First-principles data

According to r²SCAN, VNiP2 in Pnma has a N(EF) of 0.32 per eV per atom.